hexagonal Hf3ZrNb2N6 (P-6m2, hexagonal) / DFT (LDA) (remark: doubtful: it includes the strain energy of another functional's geometry) / formation energy: -2.14 eV/atom
rhombohedral Ag3AuTeSe (R3, rhombohedral) / hybrid DFT (HSE06) / formation energy: -0.15 eV/atom